DFT results

Compound  Space group  Case  Method  Work function [eV]
(100)-oriented Ni2PtRu3 surface  Pmma  d_slab = 5.6 Å  r2SCAN  4.90
LaScAl2  P4/mmm  (110) surface, 12.5 Å film  PBEsol  3.30
AgMg6Pt5  -  (001)-oriented slab, film thickness ca. 14 Å, Miller indices {101} in the underlying tetragonal lattice, Cd substitution at the outermost Mg positions  HSE06  4.46
(100)-oriented MoSn5 surface  I4/mcm  d_slab = 7.1 Å  HSEsol  4.38
(100)-oriented CuPd2Ta surface  I4/mmm  d_slab = 7.7 Å  PBEsol  4.91
(010)-oriented GeSi3VW surface  Amm2  d_slab = 6.8 Å  PBEsol  4.31
Rh2PdSn  I4/mmm  (100) surface, 8.1 Å film  PBEsol  4.84
(100)-oriented PtTa4 surface  I4/m  d_slab = 7.1 Å  HSE06  3.74
Pd2Si2Sr  -  (100)-oriented slab, ~8 Å thick, outermost Pd replaced by Cu  PBEsol  3.85
AgRu5Y6  -  (001)-oriented slab, approximately 7 Å thick, {110} in cubic notation  HSE06  3.77
(001)-oriented MgRhY surface  Pnma  d_slab = 12.7 Å  r2SCAN  3.12
(001)-oriented N2NiY2 surface  I4/mmm  d_slab = 11.9 Å  PBEsol  2.54
(110)-oriented pyrite-type N2Si surface  -  d_slab = 4.7 Å  PBEsol  5.13
HfSe6TiV  Cm  2D sheet, 2 ML  r2SCAN+D3(BJ)  5.83
Ge2Te3  -  2D sheet  rSCAN  5.20
(11-20)-oriented C2GaGeSc4 surface  P-6m2  d_slab = 6.5 Å  HSE06  2.59